DFT results

When Cd2Cl3Cs2I3 (P-4m2) is calculated with HSE06@PBE, the computed band gap is 1.07 eV.